Computed values

Calculations on WS3 (tungsten trisulfide) (space group P6/mmm) (at 4 GPa) with DFT (PBEsol) yield a density of states within about 0.4 eV of the Fermi level of 0.530 states/eV per atom. Calculations on W2ReO9 (space group Cmmm) (uniaxial ε_[100] = +1.5%, ε⊥ = 0) with DFT (PBE) (remark: doubtful) yield a density of states within about 0.4 eV of the Fermi level of 0.157 states/eV per atom. With SCAN, we obtain for ordered Ta0.25Nb0.75N (space group C2) (C2-ordered, unlike-pair fraction 44%) a density of states within about 0.4 eV of the Fermi level of 0.090 states/eV per atom. Calculations on Mn5Ga3Al2 (space group C2/m) (no spin) with LDA (VWN) yield a density of states within about 0.4 eV of the Fermi level of 1.777 states/eV per atom. With DFT (PBE), we obtain for Ta4NiS8 (space group P-3m1) a density of states within about 0.4 eV of the Fermi level of 0.555 states/eV per atom. With DFT (LDA), we obtain for Ni8GeSi7 (space group Pm) a density of states within about 0.4 eV of the Fermi level of 0.282 states/eV per atom. With DFT (LDA), we obtain for TiOs2 (space group P6_3/mmc) a density of states within about 0.4 eV of the Fermi level of 1.017 states/eV per atom. With DFT (PBEsol), we obtain for PdIr3GeSi (space group Pmma) (on the lattice of PdNi3GeSi) a density of states within about 0.4 eV of the Fermi level of 0.536 states/eV per atom. With revPBE+D3(BJ), we obtain for Ga5AlN5P (space group P3m1) (+0.75% shear deformation between [1-100] and [11-20]) a density of states within about 0.4 eV of the Fermi level of 0.045 states/eV per atom. Calculations on Ti2VMoSi8 (space group C222) (+2.25% shear strain between [100] and [001]) with DFT (r2SCAN) yield a density of states within about 0.4 eV of the Fermi level of 0.347 states/eV per atom. Calculations on FeCo6 (space group Cmcm) with DFT (PBEsol) yield a density of states within about 0.4 eV of the Fermi level of 1.184 states/eV per atom, a spin polarisation near the Fermi level of -51.16 % and a largest spin moment on one atom of 2.309 μB. Calculations on Ta5Pt3Si8 (space group Pm) (+2.25% (001) biaxial strain) with WC yield a density of states within about 0.4 eV of the Fermi level of 0.440 states/eV per atom. With DFT (r2SCAN), we obtain for Ta6AlSiC4 (space group P-6m2) a density of states within about 0.4 eV of the Fermi level of 0.314 states/eV per atom. Calculations on ordered NbWS2.5Te0.5Se (space group Pm) with rSCAN yield a density of states within about 0.4 eV of the Fermi level of 0.317 states/eV per atom. With DFT (r2SCAN), we obtain for NbW2CN2 (space group P3m1) (at 4 GPa) a density of states within about 0.4 eV of the Fermi level of 0.496 states/eV per atom. With DFT (PBEsol), we obtain for Mg10TlAs (space group Amm2) (fixed Mg10AlAs cell) a density of states within about 0.4 eV of the Fermi level of 0.386 states/eV per atom.